{"compound": "Cd2Sn2ZnSe5", "space_group": "R3m", "system": "at 3 GPa", "method": "DFT-HSE06", "calculated bandgap [eV]": 0.00}
{"compound": "calcium palladium silicide (CaPd3Si2)", "space_group": "P6/mmm", "method": "DFT-PBEsol", "calculated bandgap [eV]": 0.00}
{"compound": "HfZrS2Se2", "space_group": "Cm", "method": "rVV10", "bulk elastic modulus [GPa]": 37}
{"compound": "ordered Sc4.5Al1.5N", "space_group": "P-3m1", "system": "at p = 16 GPa", "method": "MACE-MPA-0 (machine-learned potential)", "atomic volume [Å³/atom]": 16.3}
{"compound": "sodium tantalum bromide (Na2TaBr6)", "space_group": "Fm-3m", "method": "DFT-r2SCAN", "enthalpy of formation [eV per atom]": -1.35}
{"compound": "magnesium manganese oxide (MgMnO3)", "space_group": "Cmcm", "method": "DFT-r2SCAN", "remark": "not the ground state", "ρ_calc [g/cc]": 3.128, "mean nearest-neighbour (NN) spacing [Å]": 1.806, "unit-cell parameter a [Å]": 5.290, "unit-cell parameter b [Å]": 9.727, "c-axis length [Å]": 5.250, "first-shell ⟨d⟩ at the Mn site [Å]": 1.681}
{"compound": "scandium indium sulfide (ScInS2)", "space_group": "P-3m1", "method": "DFT-PBEsol", "atomic volume [Å³/atom]": 21.9}
{"compound": "Ag2HgSiS3Te", "space_group": "Cm", "system": "+1% biaxial strain in the (010) plane", "method": "DFT-r2SCAN", "strain energy [meV atom⁻¹]": 1.253, "average in-plane stress (tensile positive) [GPa]": 0.854}